According to DFT-r2SCAN, tetragonal Na2Ga7Ge [#115] has an electron velocity at the Fermi level of 9.18 10⁵ m/s, an intraband plasma frequency for a-axis polarisation of 5.95 eV, an ωp,b of 5.95 eV and a plasma energy along the c direction of 1.95 eV.
According to DFT-r2SCAN, tetragonal Dy5Mg2 [#139] (remark: 4f moments left out; the magnetic order is undecided) has a maximum local moment m_max of 0.12 μ_B, a μ0M of 0.00 T, a modulus of the electron spin polarization P(EF) of 0.00 % and an energy of the lowest non-ferromagnetic order relative to the ferromagnetic state of -2 meV per magnetic atom.
At the r2SCAN with independent particles and HSE06's gap level, rhombohedral BaGa2Sb2O7 [#155] (gap: HSE06, wavelength: 589, thickness: 500) shows a difference in optical absorption threshold between polarizations of 0.36 eV, an optical absorption coefficient α at 589 nm of 0.00 per μm, a photovoltaic efficiency limit for an absorber thickness of 500 nm of 0.0 %, an electronic contribution to the relative permittivity at the independent-particle level of 3.34 and a V-number of 26.0.
At the DFT-r2SCAN level, the (001) surface of Cr3Te2S2 [C2/m] shows an E_surf of 0.31 J m⁻².
At the r2SCAN+rVV10 level, orthorhombic Bi3GeS6 [#36] shows an atomic volume of 25.1 Å^3/atom.
According to DFT-r2SCAN, rhombohedral CdGaSbTe [#160] has an incompressibility of 45 GPa.
According to r2SCAN with the coupling to phonons, rhombohedral La2SeCl2 [#166] has a γ (r2SCAN, with SOC correction if any) of 7.68 mJ/(mol K²).
At the DFT-r2SCAN level, CuAsS2 [Pnma] shows a net magnetization of 0.00 Bohr magnetons per atom.
According to DFT-PBEsol, the (11-3) facet of double perovskite lanthanum zinc titanate has an E_surf of 1.04 J m⁻².
According to DFT-r2SCAN, the (100) facet of monoclinic Hf5O2 [#15] has an E_surf of 2.08 J m⁻².
According to r2SCANh, tetragonal CuGaSnS4 [#82] has an ε_inf of 6.39, a lowest zone-center optical phonon frequency of 89 cm⁻¹ and a frequency of the highest optical mode at the Γ point (LO–TO splitting included) of 387 cm⁻¹.
According to DFT-r2SCAN, D-type erbium disilicate has an incompressibility of 152 GPa.
According to DFT-r2SCAN, Pa3Al [I4/mmm] has a computed band gap Eg of 0.00 eV.
According to DFT-r2SCAN, the (11-20) surface of HfCo3Al2 [P-3m1] has an E_surf of 2.23 J m⁻².
At the DFT-r2SCAN level, rhombohedral LuBiO3 [#161] shows a density ρ of 9.41 g/cm^3, a decomposition energy (negative if stable) of 42 meV per atom and a cohesive energy of 5.56 eV/atom.
According to DFT-r2SCAN, monoclinic Zr3SnO8 [#3] (temperature: 300) has a phonon thermal conductivity along the c axis at room temperature from r2SCAN Boltzmann transport calculations of 8.06 W/(m K).